DFT results

| crystal | space group | system | method | remark | surface energy σ [J/m2] |
|---|---|---|---|---|---|
| BeSiSb2 | I-42d | (111) facet | r²SCAN+rVV10 | may be polar | 1.02 |
| CdCeN2 | P3m1 | (11-20) facet | DFT (r2SCAN) | - | 1.13 |
| Mo2V2Sc3CaC8 | P3m1 | (10-13) facet | DFT (PBEsol) | - | 2.18 |
| normal spinel In2MgO4 | - | (311) facet | DFT (r2SCAN) | may be polar | 1.50 |
| Ag5Sc6 | Immm | (015) facet | DFT (r2SCAN) | - | 1.27 |
| LiLa2Mg3 | R-3m | (01-15) surface | DFT (r2SCAN) | - | 0.82 |
| AlTi3N | Cmcm | (010) facet | DFT (r2SCAN) | - | 2.37 |
| Ca5Sm2Rh | C2/m | (201) surface | DFT (r2SCAN) | - | 0.52 |
| Ag2HgGeTe3S | Cm | (20-1) surface | r²SCAN+rVV10 | - | 0.41 |
| NbMnLaSrO6 | Pc | (011) facet | r²SCAN+U | may be polar | 1.23 |
| ordered Sr0.5Ca0.5SnO3 | Pmmn | (011) facet | DFT (r2SCAN) | - | 1.24 |
| W3Lu2O12 | Pm | (10-1) facet | DFT (r2SCAN) | - | 0.36 |